Computed values

Calculations on a-SiZrON (39.7 at.% Si, 2.5 at.% Zr, 4 at.% O and 53.7 at.% N) with r2SCAN+rVV10 (remark: a learned potential made the glass; this method failed its lab check; its conductivities tend to be low) yield an Allen-Feldman thermal conductivity at 100 K of 0.467 W m⁻¹ K⁻¹, an Allen-Feldman thermal conductivity at 150 K of 0.776 W m⁻¹ K⁻¹, an Allen-Feldman thermal conductivity at 200 K of 1.02 W m⁻¹ K⁻¹, an Allen-Feldman thermal conductivity at 250 K of 1.21 W m⁻¹ K⁻¹, an Allen-Feldman thermal conductivity at 400 K of 1.54 W m⁻¹ K⁻¹ and an Allen-Feldman thermal conductivity at 500 K of 1.66 W m⁻¹ K⁻¹.